LiLuNiSi (space group F-43m, #216) by B3LYP => Voigt–Reuss–Hill shear modulus 47.94 GPa, isotropic Young's modulus in the Voigt–Reuss–Hill (VRH) scheme 123.8 GPa, elastic modulus C11 161.6 GPa, elastic modulus C12 67.33 GPa, elastic modulus C44 48.48 GPa, Hill-averaged Poisson ratio 0.291
W4IrPt3 (space group Fmm2) by LDA => calculated Eg 0.0 eV
CsAgCdSe2 (space group I-4m2, #119), in the CsAgCdTe2 lattice by evGW0@r2SCAN => calculated Eg 1.8 eV
GdAgS2 (space group R-3m, #166) by HSE06 (remark: doubtful) => mh* (harmonic average over directions) 0.345 m_e
GeF4 (space group Fdd2) by vdW-DF2 => calculated lowest direct band-gap energy E_dir 4.749 eV
RhCu4Al7 (space group Cmm2, #35), 16 GPa by GGA-PBEsol => volume 13 Å3/atom
CoAg4Cu5 (space group P3m1, #156) by GGA-PBEsol => 589 nm reflectivity 72.04 %, refractive index n (λ = 589 nm) 1.310, extinction coefficient k at 589 nm 3.660, refractive index n (λ = 193 nm) 0.908, extinction coefficient k at 193 nm 1.502
Pt3S3TeSe2 (space group Cm, #8), (001) plane strained biaxially by -1.6% by PET-OMat-S (machine-learned potential) (remark: doubtful: it relaxed to a cell whose proportions differ from the given one's by over 8%) => E_strain 3.316 meV atom⁻¹, average in-plane normal stress (+ tensile, − compressive) -1.482 GPa
mercuric cyanamide (space group P21/c, #14) by HSE06+BSE => binding energy of the first direct exciton 0.508 eV, real part of the complex refractive index at 589 nm with excitonic effects 2.333
C12H16Cl2CuN4O8 (space group P-1, #2) by rVV10 => magnetization M 0.0 Bohr magnetons per atom
tetragonal calcium titanium trioxide perovskite, +1.5% uniaxial deformation along [110] by r2SCAN+D3(BJ) (remark: doubtful) => electron effective mass 0.82 m_e
Zr2FeCo (space group P4/mmm, #123) by MACE-MPA-0 (machine-learned potential) => elastic modulus C44 36.77 GPa, Hill-averaged Poisson ratio 0.339, longitudinal acoustic velocity (polycrystalline average) 4.965 km s⁻¹, polycrystalline transverse sound velocity 2.450 km s⁻¹, elastic Debye temperature θD 324.0 K
KPrS2 (space group R-3m, #166), ε_biax = +1.6% in the (0001) plane, all other strains zero by vdW-DF2 => spin polarisation of the electronic states near the Fermi level 100 %, largest on-site spin moment 1.914 μ_B
FeCoMn (space group Pnma, #62) by GGA-PBEsol => average DOS within approximately ±0.4 eV of the Fermi level 1.221 states/eV per atom
Ba2SrAu3In9 (space group Fmm2, #42) by MS-PBEl (remark: doubtful: it includes the strain energy of another functional's geometry) => enthalpy of formation -0.6 eV/atom
Rb2PbTe2 (space group Ibam, #72), (001) plane strained biaxially by +0.75% by r²SCAN => volume 48 Å3/atom